First-principles data

hexagonal CaCdHP (space group P6₃mc, #186) / MACE-MPA-0 (machine-learned potential) (remark: without LO-TO splitting) / top zone-centre optical mode 1369 cm^-1
Y2Sc2Ge2N (space group I4/mmm) / optB88-vdW (remark: doubtful: it includes the strain energy of another functional's geometry) / E_form -1.38 eV/atom
Y2CBrCl (space group P1) / HSE06+D3 / length of lattice vector a 6.433 Å / lattice parameter b 6.434 Å / lattice parameter c 9.884 Å / density 4.390 g/cc / mean nearest-neighbour distance 2.634 Å
trigonal ordered MoReS₁.₅Te₂.₅ (space group P3m1, #156), at 1.5 GPa / HSE03 / calculated electronic band gap 0.00 eV
monoclinic ordered Y₃Sc₀.₅In₀.₅N₄ (space group P2/m, #10) / HSE06 / calculated electronic band gap 1.47 eV
monoclinic Al₂Mo₅ (space group C2/m, #12) / PBEsol / volume 15.2 Å^3/atom
Ta2V3W (space group R-3m), +1% biaxial strain in the (11-20) plane / r2SCAN / strain-induced change in total energy 3.346 meV atom⁻¹ / half-trace of the in-plane stress tensor (compression negative) 3.366 GPa
rhombohedral PdPt₃Se₈ (space group R3̄, #148), +2.4% biaxial strain in the (0001) plane, other dimensions held / PBEsol / mean density of states in a window of roughly ±0.4 eV centred on E_F 0.624 states/eV per atom / strain-induced change in total energy 17.10 meV atom⁻¹ / half-trace of the in-plane stress tensor (compression negative) 5.571 GPa
monoclinic Cu₃Pt₂Rh₂ (space group C2/m, #12) / HSEsol / calculated electronic band gap 0.00 eV
tetragonal CoHf₄Zr (space group P4/mmm, #123), -1.2% uniaxial strain along [001] / SevenNet-l3i5 (machine-learned potential) / strain-induced change in total energy 0.582 meV atom⁻¹ / uniaxial stress (tension positive) -0.780 GPa
Pb3HgSe2Te2 (space group Amm2) / r2SCAN / m_e* 0.20 m0
trigonal CuIn₅Pd₄ (space group P3m1, #156) / r2SCAN / volume 18.7 Å^3/atom
rhombohedral Al₂BaO₆Ti (space group R32, #155) / WC / hole effective mass m_h* harmonically averaged over directions 1.008 m0
orthorhombic Cu₂Se₃ (space group Cmcm, #63) / r2SCAN+rVV10 / mean density of states in a window of roughly ±0.2 eV centred on E_F 0.486 states/eV per atom
cubic CdTe (space group Pm3̄m, #221) / LDA / mean density of states in a window of roughly ±0.2 eV centred on E_F 0.785 states/eV per atom / mean Fermi velocity ⟨v_F⟩ 7.230 10⁵ m/s
cubic GaSn₃ (space group Pm3̄m, #221) / r2SCAN (remark: doubtful) / mean Fermi velocity ⟨v_F⟩ 9.574 10⁵ m/s